Simulation summary

Calculations on Os on In's site in bixbyite In2O3 (Ia-3) (charge +1, spin 1, on the In site with 6 O at a mean 2.18 Å, about Ci symmetry, nucleus: In with 6 O at 2.12 to 2.29 Å, 3.35 Å from the atom with the most spin, mean of 2 alike) with r2SCAN on HSE06 geometries (remark: the sign means little, as η is near 1) yield a ¹¹⁵In nuclear quadrupole coupling constant of 125 MHz.